Calculated properties

monoclinic HfO₂ (P2₁/c), vanadium substitutional on hafnium, spin-polarized, total moment 1 μB at charge state 0 and 2 μB at charge state -1
functional: HISS
remark: from an extrapolated curve; such barriers missed their lab check, and real ones can be far lower
ΔEb for electron capture, q = 0 (classical, from potential energy curves along the configuration coordinate): 1.36 eV

CuAu-I ordered InGaAs2 (P-4m2), Tc on Ga's site, net spin 1 μB at charge +1 and 0 μB at charge 0
functional: DD-r2SCAN
remark: such barriers missed their lab check, and real ones can be far lower
ΔEb for electron capture, q = +1 (classical, from potential energy curves along the configuration coordinate): 0.20 eV
Marcus barrier for conduction-band electron capture by the +1 charge state: 0.22 eV
height of the crossing point above the initial-state minimum in the configuration coordinate diagram, hole capture at q = 0: 0.28 eV
non-radiative hole-capture barrier by Marcus theory, starting from charge state 0: 0.25 eV

alpha-quartz SiO₂ (P3₂21), oxygen self-interstitial, total magnetic moment 1 μB for q = +1 and 0 μB for q = 0, metastable configuration at q = +1
functional: DD-r2SCAN
remark: such barriers missed their lab check, and real ones can be far lower
height of the crossing point above the initial-state minimum in the configuration coordinate diagram, hole capture at q = 0: 0.11 eV
non-radiative hole-capture barrier by Marcus theory, starting from charge state 0: 0.07 eV

β-Si₃N₄ (P6₃/m), hafnium substitutional on silicon, spin-polarized, total moment 1 μB at charge state -1 and 0 μB at charge state -2
functional: DD-r2SCAN
remark: such barriers missed their lab check, and real ones can be far lower
ΔEb for electron capture, q = -1 (classical, from potential energy curves along the configuration coordinate): 0.00 eV
Marcus barrier for conduction-band electron capture by the -1 charge state: 0.01 eV

4H-SiC (P6₃mc), niobium substitutional on silicon, at the k site of Si, total magnetic moment 1 μ_B for q = 0 and 2 μ_B for q = -1
functional: DD-r2SCAN
remark: such barriers missed their lab check, and real ones can be far lower
ΔEb for electron capture, q = 0 (classical, from potential energy curves along the configuration coordinate): 0.05 eV
Marcus barrier for conduction-band electron capture by the 0 charge state: 0.03 eV

monoclinic ZrO2 (P21/c), Al on Zr's site, net spin 1 μB at charge 0 and 0 μB at charge -1
functional: HISS
remark: the same atoms are lower as another defect; the carrier changes its orbital on the way; the host also self-traps holes; from an extrapolated curve; such barriers missed their lab check, and real ones can be far lower
height of the crossing point above the initial-state minimum in the configuration coordinate diagram, hole capture at q = -1: 0.00 eV

wurtzite GaN (P63mc), Li on Ga's site, net spin 2 μB at charge 0 and 1 μB at charge -1
functional: DD-r2SCAN
remark: from an extrapolated curve; such barriers missed their lab check, and real ones can be far lower
ΔEb for electron capture, q = 0 (classical, from potential energy curves along the configuration coordinate): 1.55 eV
Marcus barrier for conduction-band electron capture by the 0 charge state: 1.78 eV
height of the crossing point above the initial-state minimum in the configuration coordinate diagram, hole capture at q = -1: 0.06 eV
non-radiative hole-capture barrier by Marcus theory, starting from charge state -1: 0.02 eV

α-Al₂O₃, iron substitutional on aluminum, spin-polarized, total moment 3 μB at charge state +2 and 2 μB at charge state +1
functional: HSE
remark: such barriers missed their lab check, and real ones can be far lower
height of the crossing point above the initial-state minimum in the configuration coordinate diagram, hole capture at q = +1: 0.02 eV
non-radiative hole-capture barrier by Marcus theory, starting from charge state +1: 0.03 eV

β-Ga₂O₃, oxygen vacancy, 3-coordinate O site, mean O–Ga bond length 1.91 Å, spin-only moments 0 μB (charge +2) and 1 μB (charge +1), charge +2 in a higher-lying local minimum
functional: DD-r2SCAN
remark: one charge is never the lowest (negative U); one vibration describes it poorly; from an extrapolated curve; such barriers missed their lab check, and real ones can be far lower
ΔEb for electron capture, q = +2 (classical, from potential energy curves along the configuration coordinate): 0.04 eV
Marcus barrier for conduction-band electron capture by the +2 charge state: 0.02 eV

bixbyite In₂O₃ (Ia3̄), nickel substitutional on indium, 6-fold O-coordinated In site, mean distance 2.18 Å, total magnetic moment 1 μB for q = 0 and 2 μB for q = -1
functional: DD-r2SCAN
remark: the host also self-traps holes; from an extrapolated curve; such barriers missed their lab check, and real ones can be far lower
height of the crossing point above the initial-state minimum in the configuration coordinate diagram, hole capture at q = -1: 0.22 eV

diamond cubic Si (Fd-3m), Zn on Si's site next to interstitial Ni, net spin 2 μB at charge 0 and 1 μB at charge -1
functional: DD-r2SCAN
remark: the spin is unsure; from an extrapolated curve; such barriers missed their lab check, and real ones can be far lower
ΔEb for electron capture, q = 0 (classical, from potential energy curves along the configuration coordinate): 0.53 eV
height of the crossing point above the initial-state minimum in the configuration coordinate diagram, hole capture at q = -1: 1.79 eV